Q: What does r2SCAN+SOC give for conduction-band electrons in Sr2InTaO6 [C2/m]?
A: The peak relaxation-time-normalized power factor at room temperature with S at least 100 μV K⁻¹ in absolute value is 3.1 ×10¹⁰ W/(m K² s) and the peak relaxation-time-normalized power factor at 600 K with S at least 100 μV K⁻¹ in absolute value is 10 ×10¹⁰ W/(m K² s).

Q: What does r2SCAN+SOC give for conduction-band electrons in MoO3 [Pc]?
A: The maximum power factor per unit relaxation time (PF/τ) at room temperature is 17 ×10¹⁰ W/(m K² s), the maximum power factor per unit relaxation time (PF/τ) at 600 K is 37 ×10¹⁰ W/(m K² s) and the maximum power factor per unit relaxation time (PF/τ) at 900 K is 48 ×10¹⁰ W/(m K² s).

Task: estimate the HSE06+SOC result for electrons in BeZnSn2As4 [I-4].
Answer: peak relaxation-time-normalized power factor at room temperature with S at least 100 μV K⁻¹ in absolute value 5.3 ×10¹⁰ W/(m K² s) and peak relaxation-time-normalized power factor at 600 K with S at least 100 μV K⁻¹ in absolute value 41 ×10¹⁰ W/(m K² s)

Q: What does r2SCAN+SOC give for conduction-band electrons in BPSe4 [I-4]?
A: The maximum power factor per unit relaxation time (PF/τ) at room temperature is 4.5 ×10¹⁰ W/(m K² s), the maximum power factor per unit relaxation time (PF/τ) at 600 K is 12 ×10¹⁰ W/(m K² s) and the maximum power factor per unit relaxation time (PF/τ) at 900 K is 19 ×10¹⁰ W/(m K² s).

Q: What does HSE06+SOC give for holes in the valence band of AgBiCr2O8 [I-4] (remark: The holes are so heavy that they may hop rather than move in bands, which the calculation assumes)?
A: The maximum power factor per unit relaxation time (PF/τ) at room temperature is 12 ×10¹⁰ W/(m K² s), the maximum power factor per unit relaxation time (PF/τ) at 600 K is 15 ×10¹⁰ W/(m K² s) and the maximum power factor per unit relaxation time (PF/τ) at 900 K is 15 ×10¹⁰ W/(m K² s).

Q: What does HSE06+SOC give for electrons in Ba4Zr3TiO12 [I4mm]?
A: The peak relaxation-time-normalized power factor at room temperature with S at least 100 μV K⁻¹ in absolute value is 15 ×10¹⁰ W/(m K² s).

Task: estimate the HSE06+SOC result for holes in the valence band of Sr6YRh(BO3)6 [R-3] (remark: The holes are so heavy that they may hop rather than move in bands, which the calculation assumes).
Answer: maximum power factor per unit relaxation time (PF/τ) at room temperature 2.7 ×10¹⁰ W/(m K² s), maximum power factor per unit relaxation time (PF/τ) at 600 K 2.0 ×10¹⁰ W/(m K² s) and maximum power factor per unit relaxation time (PF/τ) at 900 K 1.7 ×10¹⁰ W/(m K² s)

Q: What does r2SCAN+SOC give for conduction-band electrons in ordered Ba0.5Sr0.5Ga2O4 [Imm2]?
A: The maximum power factor per unit relaxation time (PF/τ) at room temperature is 2.5 ×10¹⁰ W/(m K² s), the maximum power factor per unit relaxation time (PF/τ) at 600 K is 7.0 ×10¹⁰ W/(m K² s) and the maximum power factor per unit relaxation time (PF/τ) at 900 K is 13 ×10¹⁰ W/(m K² s).

Q: What does r2SCAN+SOC give for holes in the valence band of Ga4SnSb2Se [I-42m] (remark: The undoped crystal's own electrons and holes change the coefficient by 10 μV/K or more up to 10¹⁹ per cm³ at 600 K and up to 10¹⁹ at 900 K, and the second set's often at heavier doping and lower temperature too. Those values, of which some even have their sign reversed, hang on the gap, and on giving electrons and holes the same relaxation time. r2SCAN usually makes a gap too narrow. HSE06 gives these bands a gap of 0.59 eV)?
A: The maximum power factor per unit relaxation time (PF/τ) at room temperature is 6.9 ×10¹⁰ W/(m K² s), the maximum power factor per unit relaxation time (PF/τ) at 600 K is 25 ×10¹⁰ W/(m K² s) and the maximum power factor per unit relaxation time (PF/τ) at 900 K is 48 ×10¹⁰ W/(m K² s).

Q: What does HSE06+SOC give for holes in the valence band of Tl3VSe4 [I-43m]?
A: The maximum power factor per unit relaxation time (PF/τ) at room temperature is 37 ×10¹⁰ W/(m K² s), the maximum power factor per unit relaxation time (PF/τ) at 600 K is 60 ×10¹⁰ W/(m K² s) and the maximum power factor per unit relaxation time (PF/τ) at 900 K is 74 ×10¹⁰ W/(m K² s).

Task: estimate the HSE06+SOC result for conduction-band electrons in SrHfTeO6 [P-31c].
Answer: maximum power factor per unit relaxation time (PF/τ) at room temperature 3.9 ×10¹⁰ W/(m K² s), maximum power factor per unit relaxation time (PF/τ) at 600 K 12 ×10¹⁰ W/(m K² s) and maximum power factor per unit relaxation time (PF/τ) at 900 K 21 ×10¹⁰ W/(m K² s)

Q: What does r2SCAN+SOC give for holes in the valence band of ThTe3 [P21/m] (remark: The undoped crystal's own electrons and holes change the coefficient by 10 μV/K or more up to 10¹⁹ per cm³ at 600 K and up to 10²⁰ at 900 K, and the second set's often at heavier doping and lower temperature too. Those values, of which some even have their sign reversed, hang on the gap, and on giving electrons and holes the same relaxation time. r2SCAN usually makes a gap too narrow. HSE06 gives these bands a gap of 0.76 eV)?
A: The maximum power factor per unit relaxation time (PF/τ) at room temperature is 6.0 ×10¹⁰ W/(m K² s), the maximum power factor per unit relaxation time (PF/τ) at 600 K is 16 ×10¹⁰ W/(m K² s) and the maximum power factor per unit relaxation time (PF/τ) at 900 K is 25 ×10¹⁰ W/(m K² s).